Computed values

ωB97M-V/SMD//B3LYP-D4 gives Si–N bond rupture in the Si(OSiH₃)₂(NH₂)-NHSiH₃ cluster model of silicon oxynitride on acid hydrolysis by H₃O⁺ in aqueous medium (3 further explicit waters, etchant at 1 mol/L, associative path) (remark: this method missed its lab check; the change with temperature is unreliable; ωB97M-V's Si-N barriers are far below those from measured etch rates) an effective activation Gibbs energy at 80 °C (maximum rise above the lowest preceding minimum, reactants included) of 35.5 kJ mol⁻¹, a decadic logarithm of the Eyring–Polanyi rate per bond in s⁻¹ at 80 °C with etchant at 1 mol dm⁻³ of 7.6, an effective activation Gibbs energy at 160 °C (maximum rise above the lowest preceding minimum, reactants included) of 52.3 kJ mol⁻¹ and a decadic logarithm of the Eyring–Polanyi rate per bond in s⁻¹ at 160 °C with etchant at 1 mol dm⁻³ of 6.7.
ωB97M-V/SMD//B3LYP-D4 gives the aqueous cleavage of the Si-N bond of Si(NHSiH3)2F-NHSiH3 (a cluster model of silicon nitride) by HO2⁻ (keeping its O-O bond) (3 further explicit waters, etchant at 1 mol/L, associative path) (remark: this method missed its lab check; the change with temperature is unreliable; ωB97M-V's Si-N barriers are far below those from measured etch rates) an effective activation Gibbs energy at 80 °C (maximum rise above the lowest preceding minimum, reactants included) of 42.8 kJ mol⁻¹ and a decadic logarithm of the Eyring–Polanyi rate per bond in s⁻¹ at 80 °C with etchant at 1 mol dm⁻³ of 6.5.
ωB97M-V/SMD//B3LYP-D4 predicts that the Si(NHSiH₃)₃-NH₂ + H2O reaction in aqueous solution (H₂PO₄⁻-assisted Si–N cleavage, silicon nitride cluster model) (3 further explicit waters, etchant at 1 mol/L, associative path) (remark: this method missed its lab check; the change with temperature is unreliable; ωB97M-V's Si-N barriers are far below those from measured etch rates) has a Gibbs energy of activation at 80 °C taken as the largest increase from the reactants or any preceding minimum on or off the reaction path of 60.8 kJ mol⁻¹, a decadic logarithm of the Eyring–Polanyi rate per bond in s⁻¹ at 80 °C with etchant at 1 mol dm⁻³ of 3.9, a Gibbs energy of activation at 160 °C taken as the largest increase from the reactants or any preceding minimum on or off the reaction path of 77.1 kJ mol⁻¹ and a decadic logarithm of the Eyring–Polanyi rate per bond in s⁻¹ at 160 °C with etchant at 1 mol dm⁻³ of 3.7.
ωB97M-V/SMD//B3LYP-D4 predicts that the aqueous cleavage of the Ge-O bond of Ge(OGeH3)(OH)2-OGeH3 (a cluster model of GeO2) by H2O2 (keeping its O-O bond) (3 further explicit waters, etchant at 1 mol/L, associative path) (remark: this method missed its lab check; the change with temperature is unreliable; a lower path may exist) has an effective activation Gibbs energy at 80 °C (maximum rise above the lowest preceding minimum, reactants included) of 88.9 kJ mol⁻¹ and a decadic logarithm of the Eyring–Polanyi rate per bond in s⁻¹ at 80 °C with etchant at 1 mol dm⁻³ of -0.3.
ωB97M-V/SMD//B3LYP-D4 predicts that the Sn-O hydrolysis step in acidic wet etching of SnO₂ (modeled by the Sn(OH)₃-OSn(OH)₃ cluster) with aqueous H₃O⁺ (1 further explicit water, etchant at 1 mol/L, hydrolysis) (remark: this method missed its lab check; the change with temperature is unreliable; the metal has fewer neighbors than in many solids, so may react far more easily than its film; the metal may hold too few waters; with so few waters the separated reactants lie too high, so the etchant seems too reactive; ωB97M-V's barriers on metals are below measured ones; forms with a further bridge, which can be much lower, were left out) has an effective activation Gibbs energy at 80 °C (maximum rise above the lowest preceding minimum, reactants included) of 35.1 kJ mol⁻¹, a decadic logarithm of the Eyring–Polanyi rate per bond in s⁻¹ at 80 °C with etchant at 1 mol dm⁻³ of 7.7, an effective activation Gibbs energy at 160 °C (maximum rise above the lowest preceding minimum, reactants included) of 35.7 kJ mol⁻¹ and a decadic logarithm of the Eyring–Polanyi rate per bond in s⁻¹ at 160 °C with etchant at 1 mol dm⁻³ of 8.7.
ωB97M-V/SMD//B3LYP-D4 predicts that the aqueous reaction of the OH⁻ ion with Ti(OH)₃-NHTi(OH)₃ (a model cluster for the oxidised surface of titanium nitride) that breaks the Ti–N bond (3 further explicit waters, etchant at 1 mol/L, hydrolysis) (remark: this method missed its lab check; the change with temperature is unreliable; the metal has fewer neighbors than in many solids, so may react far more easily than its film; the metal may hold too few waters; ωB97M-V's barriers on metals are below measured ones; forms with a further bridge, which can be much lower, were left out) has an effective activation Gibbs energy at 80 °C (maximum rise above the lowest preceding minimum, reactants included) of 13.6 kJ mol⁻¹ and a decadic logarithm of the Eyring–Polanyi rate per bond in s⁻¹ at 80 °C with etchant at 1 mol dm⁻³ of 10.9.
ωB97M-V/SMD//B3LYP-D4 predicts that In–P hydrolysis (cluster: In(OH)₂(H₂O)-PH₂, model for: InP, reagent and solvent: water) (1 further explicit water, in pure water, hydrolysis) (remark: this method missed its lab check; the change with temperature is unreliable; the metal has fewer neighbors than in many solids, so may react far more easily than its film; the metal may hold too few waters; ωB97M-V's barriers on metals are below measured ones) has an effective activation Gibbs energy at 80 °C (maximum rise above the lowest preceding minimum, reactants included) of 107.5 kJ mol⁻¹, a log10 k (Eyring, per bond, k in s⁻¹, 80 °C, pure water) of -3.0, an effective activation Gibbs energy at 160 °C (maximum rise above the lowest preceding minimum, reactants included) of 119.9 kJ mol⁻¹ and a log10 k (Eyring, per bond, k in s⁻¹, 160 °C, pure water) of -1.5.
ωB97M-V/SMD//B3LYP-D4 predicts that the breaking of the Si-O bond in a cluster model of SiO₂, Si(OSiH₃)(OH)₂-OH, on reaction with H₃PO₄ in the aqueous phase (3 further explicit waters, etchant at 1 mol/L, associative path) (remark: this method missed its lab check; the change with temperature is unreliable) has an effective activation Gibbs energy at 80 °C (maximum rise above the lowest preceding minimum, reactants included) of 65.5 kJ mol⁻¹, a decadic logarithm of the Eyring–Polanyi rate per bond in s⁻¹ at 80 °C with etchant at 1 mol dm⁻³ of 3.2, an effective activation Gibbs energy at 160 °C (maximum rise above the lowest preceding minimum, reactants included) of 81.9 kJ mol⁻¹ and a decadic logarithm of the Eyring–Polanyi rate per bond in s⁻¹ at 160 °C with etchant at 1 mol dm⁻³ of 3.1.
ωB97M-V/SMD//B3LYP-D4 predicts that the aqueous cleavage of the Sn-O bond of Sn(OH)2F-OSn(OH)3 (a cluster model of SnO2) by F⁻ (3 further explicit waters, etchant at 1 mol/L, a path on which the metal first binds the new group) (remark: this method missed its lab check; the change with temperature is unreliable; the metal has fewer neighbors than in many solids, so may react far more easily than its film; the metal may hold too few waters; ωB97M-V's barriers on metals are below measured ones; forms with a further bridge, which can be much lower, were left out) has an effective activation Gibbs energy at 80 °C (maximum rise above the lowest preceding minimum, reactants included) of 52.1 kJ mol⁻¹ and a decadic logarithm of the Eyring–Polanyi rate per bond in s⁻¹ at 80 °C with etchant at 1 mol dm⁻³ of 5.2.
ωB97M-V/SMD//B3LYP-D4 predicts that the aqueous cleavage of the Si-H bond of Si(GeH3)F2-H (a cluster model of SiGe) by OH⁻ (3 further explicit waters, etchant at 1 mol/L, associative path) (remark: this method missed its lab check; the change with temperature is unreliable; another path, with a much lower barrier, may be taken instead) has an effective activation Gibbs energy at 80 °C (maximum rise above the lowest preceding minimum, reactants included) of 76.0 kJ mol⁻¹ and a decadic logarithm of the Eyring–Polanyi rate per bond in s⁻¹ at 80 °C with etchant at 1 mol dm⁻³ of 1.6.
ωB97M-V/SMD//B3LYP-D4 predicts that the breaking of the Ge-O bond in a cluster model of GeO₂, Ge(OH)₂F-OGe(OH)₃, on reaction with HCl in the aqueous phase (3 further explicit waters, etchant at 1 mol/L, its parts already together, associative path) (remark: this method missed its lab check; the change with temperature is unreliable) has an effective activation Gibbs energy at 80 °C (maximum rise above the lowest preceding minimum, reactants included) of 36.6 kJ mol⁻¹ and a log10 k (Eyring, per bond, k in s⁻¹, 80 °C, 1 M preassociated etchant) of 7.5.
ωB97M-V/SMD//B3LYP-D4 gives the breaking of the Ti-O bond in a cluster model of TiO₂, Ti(OH)₃-OTi(OH)₃, on reaction with H₃PO₄ in the aqueous phase (3 further explicit waters, etchant at 1 mol/L, a path on which the metal first binds the new group) (remark: this method missed its lab check; the change with temperature is unreliable; rough, as its top isn't a saddle; B3LYP-D4 and ωB97M-V disagree, so the saddle may be misplaced; the metal has fewer neighbors than in many solids, so may react far more easily than its film; the metal may hold too few waters; ωB97M-V's barriers on metals are below measured ones; forms with a further bridge, which can be much lower, were left out) an effective activation Gibbs energy at 80 °C (maximum rise above the lowest preceding minimum, reactants included) of 50.9 kJ mol⁻¹, a decadic logarithm of the Eyring–Polanyi rate per bond in s⁻¹ at 80 °C with etchant at 1 mol dm⁻³ of 5.3, an effective activation Gibbs energy at 160 °C (maximum rise above the lowest preceding minimum, reactants included) of 50.4 kJ mol⁻¹ and a decadic logarithm of the Eyring–Polanyi rate per bond in s⁻¹ at 160 °C with etchant at 1 mol dm⁻³ of 6.9.
ωB97M-V/SMD//B3LYP-D4 predicts that the aqueous cleavage of the Ti-N bond of Ti(NH2)3-NHTi(NH2)3 (a cluster model of a nitrogen-rich nitride of Ti) by OH⁻ (3 further explicit waters, etchant at 1 mol/L, hydrolysis) (remark: this method missed its lab check; the change with temperature is unreliable; the metal has fewer neighbors than in many solids, so may react far more easily than its film; the metal may hold too few waters; ωB97M-V's barriers on metals are below measured ones; forms with a further bridge, which can be much lower, were left out) has an effective activation Gibbs energy at 80 °C (maximum rise above the lowest preceding minimum, reactants included) of 32.3 kJ mol⁻¹ and a decadic logarithm of the Eyring–Polanyi rate per bond in s⁻¹ at 80 °C with etchant at 1 mol dm⁻³ of 8.1.
ωB97M-V/SMD//B3LYP-D4 gives the aqueous cleavage of the Si-O bond of Si(OH)2F-OSi(OH)3 (a cluster model of SiO2) by water (helped by HF) (3 further explicit waters, etchant at 1 mol/L, associative path) (remark: this method missed its lab check; the change with temperature is unreliable) an effective activation Gibbs energy at 80 °C (maximum rise above the lowest preceding minimum, reactants included) of 91.0 kJ mol⁻¹ and a decadic logarithm of the Eyring–Polanyi rate per bond in s⁻¹ at 80 °C with etchant at 1 mol dm⁻³ of -0.6.
ωB97M-V/SMD//B3LYP-D4 predicts that the aqueous cleavage of the Si-Si bond of Si(SiH3)(OH)2-SiH3 (a cluster model of silicon) by HF with acetic acid (3 further explicit waters, etchant at 1 mol/L, its parts already together, associative path) (remark: this method missed its lab check; the change with temperature is unreliable) has an effective activation Gibbs energy at 80 °C (maximum rise above the lowest preceding minimum, reactants included) of 77.6 kJ mol⁻¹ and a log10 k (Eyring, per bond, k in s⁻¹, 80 °C, 1 M preassociated etchant) of 1.4.
ωB97M-V/SMD//B3LYP-D4 predicts that the Hf-N bond-breaking reaction in wet etching of an oxidized hafnium nitride surface (modeled as the cluster Hf(OH)₃-NHHf(OH)₃) by aqueous HCl (3 further explicit waters, etchant at 1 mol/L, its parts already together, a path on which the metal first binds the new group) (remark: this method missed its lab check; the change with temperature is unreliable; the metal has fewer neighbors than in many solids, so may react far more easily than its film; the metal may hold too few waters; ωB97M-V's barriers on metals are below measured ones; forms with a further bridge, which can be much lower, were left out) has an effective activation Gibbs energy at 80 °C (maximum rise above the lowest preceding minimum, reactants included) of 63.9 kJ mol⁻¹ and a log10 k (Eyring, per bond, k in s⁻¹, 80 °C, 1 M preassociated etchant) of 3.4.
ωB97M-V/SMD//B3LYP-D4 gives the breaking of the Si–C bond in Si(OH)₃-CH₂SiH₃ (model cluster for SiC or SiCO) by aqueous HF (4 further explicit waters, etchant at 1 mol/L, dissociative path) (remark: this method missed its lab check; the change with temperature is unreliable) an effective activation Gibbs energy at 80 °C (maximum rise above the lowest preceding minimum, reactants included) of 170.4 kJ mol⁻¹ and a decadic logarithm of the Eyring–Polanyi rate per bond in s⁻¹ at 80 °C with etchant at 1 mol dm⁻³ of -12.3.
ωB97M-V/SMD//B3LYP-D4 predicts that aqueous-phase scission of the gallium–oxygen bond in GaF₂(H₂O)-OGa(OH)₂(H₂O) (a molecular model for Ga₂O₃) by the OH⁻ ion (3 further explicit waters, etchant at 1 mol/L, hydrolysis) (remark: this method missed its lab check; the change with temperature is unreliable; the metal has fewer neighbors than in many solids, so may react far more easily than its film; the metal may hold too few waters; ωB97M-V's barriers on metals are below measured ones; forms with a further bridge, which can be much lower, were left out) has an effective activation Gibbs energy at 80 °C (maximum rise above the lowest preceding minimum, reactants included) of 31.3 kJ mol⁻¹ and a decadic logarithm of the Eyring–Polanyi rate per bond in s⁻¹ at 80 °C with etchant at 1 mol dm⁻³ of 8.2.
ωB97M-V/SMD//B3LYP-D4 gives the aqueous cleavage of the Sn-O bond of Sn(OH)3-OZn(OH)(H2O)2 (a cluster model of an oxide of In, Ga, Zn or Sn, such as IGZO or ITO) by HF with H3O⁺ (3 further explicit waters, etchant at 1 mol/L, its parts already together, a path on which the metal first binds the new group) (remark: this method missed its lab check; the change with temperature is unreliable; the metal has fewer neighbors than in many solids, so may react far more easily than its film; the metal may hold too few waters; ωB97M-V's barriers on metals are below measured ones; forms with a further bridge, which can be much lower, were left out) an effective activation Gibbs energy at 80 °C (maximum rise above the lowest preceding minimum, reactants included) of 41.6 kJ mol⁻¹ and a log10 k (Eyring, per bond, k in s⁻¹, 80 °C, 1 M preassociated etchant) of 6.7.
ωB97M-V/SMD//B3LYP-D4 gives the aqueous cleavage of the Si-O bond of Si(OH)3-OSi(OH)3 (a cluster model of SiO2) by acid hydrolysis with H3O⁺ (3 further explicit waters, etchant at 1 mol/L, associative path) (remark: this method missed its lab check; the change with temperature is unreliable; probably too high, as the hydronium must stay beside the bond) an effective activation Gibbs energy at 80 °C (maximum rise above the lowest preceding minimum, reactants included) of 98.3 kJ mol⁻¹, a decadic logarithm of the Eyring–Polanyi rate per bond in s⁻¹ at 80 °C with etchant at 1 mol dm⁻³ of -1.7, an effective activation Gibbs energy at 160 °C (maximum rise above the lowest preceding minimum, reactants included) of 114.9 kJ mol⁻¹ and a decadic logarithm of the Eyring–Polanyi rate per bond in s⁻¹ at 160 °C with etchant at 1 mol dm⁻³ of -0.9.
ωB97M-V/SMD//B3LYP-D4 gives OH⁻-induced Ge–Ge cleavage of GeH(GeH₃)₂-GeH₃ in water (cluster model for Ge) (3 further explicit waters, etchant at 1 mol/L, direct path with no adduct) (remark: this method missed its lab check; the change with temperature is unreliable; ωB97M-V's barriers for Ge and SiGe are far above those from measured etch rates) an effective activation Gibbs energy at 80 °C (maximum rise above the lowest preceding minimum, reactants included) of 125.5 kJ mol⁻¹ and a decadic logarithm of the Eyring–Polanyi rate per bond in s⁻¹ at 80 °C with etchant at 1 mol dm⁻³ of -5.7.
ωB97M-V/SMD//B3LYP-D4 predicts that the breaking of the Si-O bond in a cluster model of SiO₂, Si(OSiH₃)F₂-OSiH₃, on reaction with H₂SO₄ in the aqueous phase (3 further explicit waters, etchant at 1 mol/L, its parts already together, associative path) (remark: this method missed its lab check; the change with temperature is unreliable) has an effective activation Gibbs energy at 80 °C (maximum rise above the lowest preceding minimum, reactants included) of 82.2 kJ mol⁻¹, a log10 k (Eyring, per bond, k in s⁻¹, 80 °C, 1 M preassociated etchant) of 0.7, an effective activation Gibbs energy at 160 °C (maximum rise above the lowest preceding minimum, reactants included) of 99.3 kJ mol⁻¹ and a log10 k (Eyring, per bond, k in s⁻¹, 160 °C, 1 M preassociated etchant) of 1.0.
ωB97M-V/SMD//B3LYP-D4 gives the aqueous cleavage of the Al-N bond of [Al(OH)3-NH2]⁻ (a cluster model of AlN in an alkali) by HF with H3O⁺ (3 further explicit waters, etchant at 1 mol/L, its parts already together, a path on which the metal first binds the new group) (remark: this method missed its lab check; the change with temperature is unreliable; the metal has fewer neighbors than in many solids, so may react far more easily than its film; the metal may hold too few waters; ωB97M-V's barriers on metals are below measured ones) an effective activation Gibbs energy at 80 °C (maximum rise above the lowest preceding minimum, reactants included) of 27.2 kJ mol⁻¹ and a log10 k (Eyring, per bond, k in s⁻¹, 80 °C, 1 M preassociated etchant) of 8.8.
ωB97M-V/SMD//B3LYP-D4 predicts that the aqueous cleavage of the Si-N bond of SiF3-NHSiH3 (a cluster model of silicon nitride) by NH2OH (by its O) (3 further explicit waters, etchant at 1 mol/L, associative path) (remark: this method missed its lab check; the change with temperature is unreliable; another path, with a much lower barrier, may be taken instead; ωB97M-V's Si-N barriers are far below those from measured etch rates) has an effective activation Gibbs energy at 80 °C (maximum rise above the lowest preceding minimum, reactants included) of 38.0 kJ mol⁻¹ and a decadic logarithm of the Eyring–Polanyi rate per bond in s⁻¹ at 80 °C with etchant at 1 mol dm⁻³ of 7.2.